Simulation summary

## α-cristobalite SiO2(101) with 4.9 single silanols per nm², band of the O-H stretch of weakly hydrogen-bonded OH bonded to Si (one mode per cell) at the reacting site after the step O-H* + SiMe3(NEt2) → O-SiMe2(NEt2)* + CH4, 1.6 nm² cell
r2SCAN+rVV10 results
remark: not checked against measurements; the product may have lower forms
infrared band strength per cell for out-of-plane polarisation: 6.1 km/mol